{"compound": "(110)-oriented silicon with hydrogen surface termination outside the reaction site", "system": "band of the Si-H stretch of SiH2 bonded to Cl and Ge (2 modes per cell) at the reacting site before the step SiH2Cl* → SiH* + HCl(g) (at two bonded surface atoms (Ge-SiH2Cl and Ge-H)), 1.3 nm² surface cell", "method": "r2SCAN+rVV10", "remark": "not checked against measurements; this method's intensities are noisy on Si and Ge, and weak ones by twofold or more", "infrared intensity I⊥ (per cell, field perpendicular to the surface plane) [km/mol]": 4.4}
{"compound": "a-SiO₂ terminated by OH at an areal density of 4.1 nm⁻²", "system": "band of the Si-O stretch of OH bonded to Si (mixed with the motion of the slab's own bonds; the lower in wavenumber of 2 such; one mode per cell) at the reacting site before the step O-H* + Si2Cl6 → O-Si(SiCl3)Cl2* + HCl (SiCl3 = trichlorosilyl), 1.5 nm² surface cell", "method": "DFT-PBEsol", "remark": "not checked against measurements; one small patch, and a learned potential made the glass; less sure, as it couples to atoms that were held", "infrared intensity I⊥ (per cell, field perpendicular to the surface plane) [km/mol]": 6.9}